{"compound": "Ge1 Sc2 Se1", "space_group": "Fmmm, no. 69", "method": "SOGGA", "remark": "doubtful: it includes the strain energy of another functional's geometry", "E_f [eV/atom]": -1.3}
{"compound": "ordered Mo0.5W0.5Pt2", "space_group": "C2/m, no. 12", "method": "WC", "remark": "doubtful: it includes the strain energy of another functional's geometry", "E_f [eV/atom]": -0.4}
{"compound": "Au2 Hf1 S1 Se2", "space_group": "C2/m, no. 12", "method": "PBEsol", "E_f [eV/atom]": -0.6}
{"compound": "Ba4 Br1 Sb1 Te2", "space_group": "I4/mmm, no. 139", "method": "MS-B86bl", "E_f [eV/atom]": -1.8}
{"compound": "Cl6 Cs1 Mn1 Ni1", "space_group": "P312, no. 149", "method": "MACE-MPA-0 (machine-learned potential)", "E_f [eV/atom]": -1.2}
{"compound": "Cs1 F6 Hg1 Li1", "space_group": "P-31m, no. 162", "method": "PBEsol", "E_f [eV/atom]": -1.7}
{"compound": "As1 Cs1 Cu1", "space_group": "C2/m, no. 12", "method": "PBEsol", "E_f [eV/atom]": -0.3}
{"compound": "Cu1 Ni2 Rh3", "space_group": "P3m1, no. 156", "method": "MACE-MPA-0 (machine-learned potential)", "E_f [eV/atom]": 0.1}
{"compound": "Cd2 Hg1 S2 Te1", "space_group": "P3m1, no. 156", "method": "PET-OMAD-S (machine-learned potential)", "E_f [eV/atom]": -0.4}
{"compound": "Ni1 Sr3", "space_group": "P6322, no. 182", "method": "TM", "remark": "doubtful: it includes the strain energy of another functional's geometry", "E_f [eV/atom]": 0.1}
{"compound": "Rb2NaTa3Se9", "space_group": "P-3m1", "method": "vdW-DF-C09", "remark": "doubtful: it includes the strain energy of another functional's geometry", "E_f [eV/atom]": -0.8}
{"compound": "CuTeAsSe", "space_group": "R3m", "method": "r2SCAN+D3(BJ)", "remark": "doubtful: it includes the strain energy of another functional's geometry", "E_f [eV/atom]": 0.0}